Simulation summary

## Ta$_2$CaSrN$_2$O$_4$ in Pm
PBEsol results
remark: doubtful: the cell and its end members may not have kept one structure
energy of mixing ΔE$_{mix}$ (reference states: SrTaNO$_2$ and CaTaNO$_2$, both in space group Pmc21): 7.457 meV atom⁻¹